Calculated properties

melt-quenched amorphous InGaZnO4 (quench rate 270 K/ps), O atom (bonded to 2 Ga and 1 Zn; 2.31 Å from the defect) at interstitial H (charge +1; as a hydroxyl; nearest metals In at 2.5 Å, Zn at 2.5 Å, Zn at 2.7 Å, Zn at 2.7 Å and In at 2.7 Å) by r2SCAN meta-GGA (remark: such values missed their lab check; a learned potential made the glass) => C_Q(¹⁷O) 5.11 MHz, η (EFG) 0.28